Formula	Symmetry	Functional	Remark	Formation energy [eV per atom]
La3Pt3P2	Cmcm	r2SCAN+SOC	doubtful: it includes the strain energy of another functional's geometry	-1.36